Computed values

RbAgCuBr<sub>4</sub> [P4/nmm] / MACE-MPA-0 (machine-learned potential) / volume 36 Å^3/atom